{"compound": "solid Ga(BH4)(Me)2", "system": "molecular P212121 phase with a 4-formula-unit primitive cell", "method": "rev-vdW-DF2", "remark": "this method missed its lab check on differences between like compounds; probably too high, as the crystal has no thermal expansion or disorder", "entropy of sublimation at 298 K and 1 bar [J/(mol K)]": 184}
{"compound": "hydroxylated m-ZrO2(-111) with 4.5 × 10¹⁴ bridging OH/cm²", "system": "reaction O-H* + Hf(NMe2)4 → O-Hf(NMe2)3* + HNMe2 (Hf(NMe2)4 = tetrakis(dimethylamido)hafnium) at a full inhibitor layer of butanal (bound by butanal + H* → C4H9O*; 3.0 per nm²), less one molecule per cell,, slab cell with a surface area of 1.33 nm²", "method": "r2SCAN+rVV10", "remark": "an unconfirmed saddle", "reacting H–N bond distance at the saddle point [Å]": 1.37, "reacting Hf–O bond distance at the saddle point [Å]": 2.21, "reacting O–H bond distance at the saddle point [Å]": 1.15, "reacting Hf–N bond distance at the saddle point [Å]": 2.21}
{"compound": "substrate-free Hf0.5Zr0.5O2 film with a thickness of 12 cation layers, cut parallel to the (001) plane of the polar Pca21 crystal", "system": "bulk polarization along c, layer-by-layer Hf/Zr ordering, no adsorbates, face labels follow the as-cut polarization", "method": "one-shot HSE06 on r2SCAN+rVV10 orbitals and geometries", "remark": "not checked against measurements; the film left that phase as it relaxed, and what it became depends on the search; the k-mesh can miss a band edge", "IE (positive polar face) [eV]": 8.19, "ionization potential (IP) of the negative polar face [eV]": 8.19, "electron affinity (EA) on the face with positive polarisation charge [eV]": 2.91, "electron affinity χ of the negatively poled surface [eV]": 2.91, "computed bandgap (counting any surface states) [eV]": 5.3}
{"compound": "sinoite (disilicon dinitride oxide)", "system": "point defect v_O, total magnetization (μB): 0 for q = +2, 1 for q = +1", "method": "DFT-r2SCAN", "remark": "one charge is never the lowest (negative U); such values missed their lab check", "energy released on relaxing charge state +2 from the equilibrium geometry of charge state +1 to its own [eV]": 1.69, "HR factor, q = +2, starting at the q = +1 geometry": 55, "effective phonon frequency ħΩ for charge state +2 in the +2/+1 configuration coordinate diagram [meV]": 27, "energy released on relaxing charge state +1 from the equilibrium geometry of charge state +2 to its own [eV]": 2.23, "HR factor, q = +1, starting at the q = +2 geometry": 62, "effective phonon frequency ħΩ for charge state +1 in the +2/+1 configuration coordinate diagram [meV]": 33}
{"compound": "In2O3 in the amorphous state", "system": "In atom (bonded to 6 O at 2.10 to 2.25 Å), no defects, quench #4", "method": "HSE06 on r2SCAN geometries", "remark": "such values missed their lab check, which had only other elements; a learned potential made the glass", "¹¹⁵In NMR quadrupolar coupling parameter C_Q [MHz]": 129}
{"compound": "gaseous RhCp(SMe2)", "system": "name: (cyclopentadienyl)(dimethyl sulfide)rhodium", "method": "ωB97M-V without VV10//ωB97X-D3(BJ)", "remark": "a ground state's spin is unsure", "permanent dipole moment [D]": 3.57}
{"compound": "substitutional indium (In_Al) near the interface in an amorphous Al2O3-on-InGaZn4O7 stack, both layers amorphous", "system": "0.2 Å into the amorphous InGaZn4O7 from interface 1, at a site bonded to 5 O, Fermi level at the VBM of amorphous InGaZn4O7, against tetragonal In and fcc Al", "method": "DFT-r2SCAN", "remark": "one site in one model; not checked against measurements", "E_form(q = 0) [eV]": 3.64}
{"compound": "gaseous CF3OCF=CF2", "system": "name: perfluoro(methyl vinyl ether)", "method": "ωB97M-V//ωB97X-D3(BJ)", "C 2p character of the added electron's orbital in the geometry-optimised anion [%]": 58, "C 2s character of the added electron's orbital in the geometry-optimised anion [%]": 16, "F 2p character of the added electron's orbital in the geometry-optimised anion [%]": 15, "added-electron orbital character not attributable to occupied free-atom shells (geometry-optimized anion) [%]": 10, "rms radius of the anion orbital holding the extra electron after geometry relaxation [Å]": 1.6}
{"compound": "4H-carborundum", "space_group": "P6_3mc, no. 186", "system": "point defect N_i, 4H polytype, charge 0, Cs symmetry, local vibrational mode: the highest of 4, mainly a stretch of C-N", "method": "PBEsol at r2SCAN's lattice", "harmonic wavenumber ν̃ [1/cm]": 1325}
{"compound": "OH-terminated amorphous SiO2 (4.1 OH nm⁻²)", "system": "reaction [C2H3O2]* + CoCp2 → C5H5* + [C2H3O2]Co(C5H5) (CoCp2 = bis(cyclopentadienyl)cobalt) at a full inhibitor layer of acetic acid (bound by AcOH + OH* → C2H3O2* + H2O; 3.4 per nm²), less one molecule per cell,, slab cell with a surface area of 1.45 nm²", "method": "rev-vdW-DF2//r2SCAN+rVV10", "remark": "not checked against measurements; one patch of a glass that a learned potential made; the slab has a lower form", "overall reaction energy, separated reactants to separated products [eV]": 1.51}
{"compound": "Si-terminated PtSi(011) surface with one Si atom at 5.1 Å depth replaced by Sn", "system": "axis convention b < a < c", "method": "rev-vdW-DF2", "Sn height above the topmost atoms of the clean surface [Å]": -5.07, "distance of Sn from the ideal lattice position [Å]": 0.07, "r(Sn–nearest Pt) [Å]": 2.61, "r(Sn–nearest Si) [Å]": 2.99, "Bader effective charge of Sn [e]": 0.86, "largest atomic displacement in the host lattice [Å]": 0.22}
{"compound": "Pca2₁ Hf0.5Zr0.5O2", "system": "zero external stress, one Hf16Zr16O64 SQS supercell, one domain, index 1 for the long axis and 3 for the polar axis, pointing along P relative to fluorite", "method": "DFT-HSE06", "remark": "not checked against measurements", "elastic stiffness constant C44 [GPa]": 95, "elastic stiffness constant C55 [GPa]": 88, "elastic stiffness constant C66 [GPa]": 130}
{"compound": "bare tungsten(110)", "system": "tetrakis(ethylmethylamido)hafnium adsorbed on a full inhibitor layer of ethanol (bound by EtOH → C2H5O* + ½ H2; 6.7 per nm²), slab cell with a surface area of 1.48 nm²", "method": "rev-vdW-DF2//r2SCAN+rVV10", "remark": "not checked against measurements", "molecular E_ads, negative for exothermic adsorption [eV]": -0.66}
{"compound": "clean AlN(10-10)", "system": "band of the N-H stretch of NH bonded to three Al (one mode per cell) at the reacting site after the step N2H4(g) → N2H3* + H* (at two bonded surface atoms (bare Al and bare N)), 1.2 nm² cell", "method": "r2SCAN+rVV10", "remark": "the product may have lower forms", "mean internuclear distance r of the bonds taking part in the stretch [Å]": 1.023, "bond-projected interatomic force constant in Cartesian coordinates [eV/Å²]": 38.7}
{"compound": "vacancy-compensated Sr-doped Pca2₁ HfO2 (Sr on 6.25% of cation sites, vacancies on 3.12% of O sites) with the dopants filling adjacent cation planes normal to b in turn", "system": "polarization flipped uniformly in a stress-free Hf30Sr2O62 cell, polar layers and nonpolar spacers trading roles", "method": "r2SCAN+rVV10", "remark": "this method missed its lab check; real films switch at far lower fields", "Ec (intrinsic, max. path slope, forward) [MV/cm]": 17.1, "intrinsic switching field from the maximum slope of the energy path, backward [MV/cm]": 12.6}
{"compound": "β-Si3N4(0001) with 6.0 NH2 and 6.0 NH per nm²", "system": "reaction N-H* + SiHCl3 → N-SiHCl2* + HCl (first ligand exchange), 1.50 nm² cell", "method": "transition-state theory on ωB97M-V//r2SCAN+rVV10", "remark": "r2SCAN+rVV10 missed its lab check on barriers; a lower path may exist", "log10 of the gas-surface reaction rate in s⁻¹ per free site at a reactant gas pressure of 1 Torr and 100 °C": 2.3, "log10 of the gas-surface reaction rate in s⁻¹ per free site at a reactant gas pressure of 1 Torr and 200 °C": 1.9, "log10 of the gas-surface reaction rate in s⁻¹ per free site at a reactant gas pressure of 1 Torr and 300 °C": 1.7, "log10 of the gas-surface reaction rate in s⁻¹ per free site at a reactant gas pressure of 1 Torr and 400 °C": 1.6}
{"compound": "C in the Σ5 (001) twist grain boundary of FCC Rh", "system": "one impurity atom per 0.72 nm²", "method": "DFT-r2SCAN", "remark": "this method missed its lab check", "lowest segregation energy, referenced to an interstitial site in bulk Rh (negative values favour segregation) [eV]": -0.58}
{"compound": "a free-standing (211) film of 5 cation layers cut from antipolar orthorhombic (Pbca) HfO2", "system": "indexed on a 10.0 × 5.2 × 5.0 Å cell, at +3% biaxial strain, bare", "method": "r2SCAN+rVV10", "remark": "not checked against measurements", "layer-averaged cation Bader charge (cation layer 1, numbered from the side with the higher vacuum level) [e]": 2.63, "layer-averaged cation Bader charge (cation layer 2, numbered from the side with the higher vacuum level) [e]": 2.67, "layer-averaged cation Bader charge (cation layer 3, numbered from the side with the higher vacuum level) [e]": 2.66, "layer-averaged cation Bader charge (cation layer 4, numbered from the side with the higher vacuum level) [e]": 2.65, "layer-averaged cation Bader charge (cation layer 5, numbered from the side with the higher vacuum level) [e]": 2.62}
{"compound": "zircon (ZrSiO4)", "system": "point defect Gd_Si", "method": "DD-RSH-CAM", "remark": "this method missed its lab check", "minimum stable charge state [e]": -1}
{"compound": "CH3CH2CO adsorbed on Co(0001)", "method": "rev-vdW-DF2", "remark": "this method missed its lab check", "reaction energy to form it from the gases CH4, H2O and H2 [eV]": 2.29}
{"compound": "2H-MoSe2", "space_group": "P63/mmc", "system": "interstitial Si", "method": "DD-RSH-CAM", "remark": "a lower state may be missing; a charge may not be stable; this method missed its lab check", "(0/-2) defect level above the top of the valence band [eV]": 1.20, "(0/-2) defect level below the bottom of the conduction band [eV]": 0.18}
{"compound": "gas-phase dissociative electron attachment e⁻ + dmae → CH2NMe2⁻ + HCHO", "system": "parent molecule: 2-dimethylaminoethoxyl radical", "method": "B2GP-PLYP-D3(BJ)//ωB97X-D3(BJ)", "remark": "not checked against measurements", "thermochemical threshold Eth(0 K) [eV]": 0.40}
{"compound": "substitutional N at the O site in low-density amorphous InGaZnO4 (ρ = 5.53 g/cm³)", "system": "site: O, original coordination: 2 Zn (1.84, 1.87 Å) + 1 In (2.11 Å), Fermi level: CBM, reference states: ½N2 and ½O2", "method": "HISS", "remark": "a learned potential made the glass; not checked against measurements, and a related check on crystals missed; one site in one model; may include the glass's own relaxation", "E_form, charge state +1 [eV]": 5.69, "E_form, charge state -1 [eV]": 3.50}
{"compound": "the aqueous conversion of [CeF3(OH)]⁻ (tetrahedral, doublet) to [CeF3(OH)(H2O)]⁻ (trigonal bipyramidal, doublet)", "system": "balanced by liquid water", "method": "PBE0-D3(BJ)/SMD//B3LYP-D4 with no outer waters", "remark": "not checked against measurements", "ΔG⦵ at 25 °C [kJ mol⁻¹]": 3.7}
{"compound": "substrate-free 1L 2H-WTe2 with one H adatom", "method": "dielectric-dependent range-separated hybrid r2SCAN", "ground-state charge for electron chemical potential at midgap [e]": 1, "upper end of the range of stable charges [e]": 1, "lowest stable charge state [e]": -1}
{"compound": "gas-phase reaction [MnCl2]2 → 2 MnCl2", "method": "a collision-limit estimate on PBE0-D3(BJ)", "remark": "not checked against measurements; a ground state's spin is unsure", "upper limit of log10 k∞ (k∞ in s⁻¹) at 200 °C": 2.6, "upper limit of log10 k∞ (k∞ in s⁻¹) at 300 °C": 5.3, "upper limit of log10 k∞ (k∞ in s⁻¹) at 400 °C": 7.2}
{"compound": "Si self-diffusion along the Σ5 (310)[001] symmetric tilt grain boundary in diamond-cubic Si", "system": "in the 0 charge state", "method": "DFT-r2SCAN", "remark": "not checked against measurements; not relaxed in its magnetic state; a lower path may exist", "Em of the Si vacancy along [001] [eV]": 1.67}
{"compound": "amorphous InGaZnO_x (In/Ga/Zn molar ratio 4/1/1)", "system": "In atom (bonded to 5 O; 3.78 Å from the defect) at an O vacancy (charge +2; the missing O was bonded to 3 In and 1 Zn; nearest metals In at 2.3 Å, In at 2.4 Å, In at 2.4 Å, Zn at 2.7 Å and Ga at 3.6 Å)", "method": "DFT-r2SCAN", "remark": "not checked against measurements; a learned potential made the glass; includes a lasting rearrangement of the glass; without the cell's charged background, about 0.2 eV higher per unit of positive charge; with the core hole its sign may differ", "In 1s binding energy shift in the initial-state approximation, relative to the In mean in the pristine film [eV]": -0.38, "ΔEB(In 1s, initial state) with respect to the same site in the defect-free cell [eV]": -0.09}
{"compound": "lithium metaniobate (LiNbO3)", "space_group": "R3c, no. 161", "system": "structure type LiNbO3, equal biaxial tensile strain parallel to (10-10), stress-free along the normal", "method": "DFT-PBEsol", "average in-plane true stress at 0.8% biaxial strain [GPa]": 1.87, "average in-plane true stress at 2% biaxial strain [GPa]": 4.47, "average in-plane true stress at 4% biaxial strain [GPa]": 8.01, "average in-plane true stress at 5% biaxial strain [GPa]": 9.17, "average in-plane true stress at 6% biaxial strain [GPa]": 9.85, "average in-plane true stress at 7.2% biaxial strain [GPa]": 10.0}
{"compound": "clean Si(001)-2×1, with one Ge atom just under the site", "system": "reaction Si2H6(g) → Si2H5* + H* (dissociative adsorption) at the two atoms of one dimer (bare Si and bare Si), 2.36 nm² cell", "method": "r2SCAN+rVV10", "new Si-Si bond length in the product [Å]": 2.34, "interatomic distance of the newly created H-Si bond in the reaction product [Å]": 1.49}
{"compound": "O vacancy near the interface of HfO2/SiO2 on the Si(001) substrate", "system": "0.1 Å into the amorphous SiO2 from interface 3, the second interface of SiO2 with HfO2, total charge +1, reaction: H in the O vacancy → the vacancy + H on a nearby anion", "method": "HISS + transition-state theory with a kT/h prefactor", "remark": "one path at one site in one model; not checked against measurements", "log10 of the ZPE-corrected forward rate constant in s⁻¹ at 125 °C": -15.3, "log10 of the ZPE-corrected forward rate constant in s⁻¹ at 400 °C": -3.6}
{"compound": "gas-phase reaction SbHMe2 → SbMe2 + H", "method": "PBE0-D3(BJ)", "bond dissociation enthalpy at 298 K [kJ mol⁻¹]": 269.0, "reaction entropy at a temperature of 298 K and a pressure of 1 bar [J/(mol K)]": 112}